Simulation summary

We ran r²SCAN on hexagonal Rh1 Sn1 Ti1 [P-62m, no. 189] and found that its V/N is 17.0 Å3/atom.